DFT results

At the hybrid DFT (HSE06) level, SrGe5Te6 in C2/m shows a mean distance d_avg of the 6 nearest atoms from the Ge site of 3.038 Å.
At the hybrid DFT (HSE06) level, NaYGe2S4 in P2/m shows a mean distance d_avg of the 6 nearest atoms from the Ge site of 2.741 Å.
At the DFT (r2SCAN) level, Hf2GeSiO8 in P2/m shows a mean distance d_avg of the 6 nearest atoms from the Ge site of 1.921 Å.